{"formula": "wurtzite AlN", "sg": "P63mc", "case": "S on N's site next to Zn on Al's site, charge +1, spin 1/2, about Cs symmetry, nucleus: Zn with 3 N at 1.91 to 2.14 Å and 1 S at 2.23 Å, part of the defect, 2.14 Å from the atom with the most spin", "xc": "HSE06", "remark": "the isotropic part lacks core polarization", "isotropic part of the zinc-67 hyperfine coupling [MHz]": -51.4, "Zn-67 anisotropic HFCC A_dip (A∥ = A_iso + 2A_dip) [MHz]": 9.22}
{"formula": "wurtzite ZnO", "sg": "#186", "case": "vacancy–silver complex (VZn–AgZn), charge -2, spin 1/2, about Cs symmetry, nucleus: Zn with 4 O at 1.89 to 2.00 Å, 2.96 Å from the atom with the most spin, mean of 2 alike", "xc": "PBEsol on HSE06 geometries", "remark": "the isotropic part lacks core polarization", "isotropic part of the zinc-67 hyperfine coupling [MHz]": -3.33, "Zn-67 anisotropic HFCC A_dip (A∥ = A_iso + 2A_dip) [MHz]": 0.66}
{"formula": "cassiterite (SnO₂)", "case": "zinc-for-tin substitution (ZnSn), charge +2, spin 2, about C2v symmetry, nucleus: Zn with 4 O at 1.93 to 2.08 Å, part of the defect, 2.33 Å from the atom with the most spin", "xc": "r2SCAN on HSE06 geometries", "remark": "a lower, rearranged state exists; the isotropic part lacks core polarization", "isotropic part of the zinc-67 hyperfine coupling [MHz]": -12.5, "Zn-67 anisotropic HFCC A_dip (A∥ = A_iso + 2A_dip) [MHz]": 1.74}
{"formula": "beta-Ga₂O₃", "sg": "#12", "case": "zinc–magnesium complex (ZnGa–MgGa), charge 0, spin 1, on the Ga site with 4 O at a mean 1.84 Å and the Ga site with 6 O at a mean 2.00 Å, about C1 symmetry, nucleus: Zn with 4 O at 1.86 to 2.01 Å, part of the defect, 1.98 Å from the atom with the most spin", "xc": "r2SCAN on HSE06 geometries", "remark": "the ground state is unsure; the isotropic part lacks core polarization", "isotropic part of the zinc-67 hyperfine coupling [MHz]": -13.8, "Zn-67 anisotropic HFCC A_dip (A∥ = A_iso + 2A_dip) [MHz]": 1.27}